CdBr2 (P63mc), sheet, 1 layer by r2SCAN+D4 => EA 3.69 eV
monoclinic W5S7Se3 (Cm), 2D form, 1-layer by LDA (remark: doubtful: it includes the strain energy of another functional's geometry) => E_form -0.86 eV atom⁻¹
BaRh2In (R-3m), (10-10) surface, 8.0 Å film by MS-PBEl (remark: doubtful: it includes the strain energy of another functional's geometry) => surface energy per unit area 1.07 J/m2
tetragonal HfPt8 (I4/mmm) by PET-MAD-S 1.6 (machine-learned potential) => bulk modulus B 217 GPa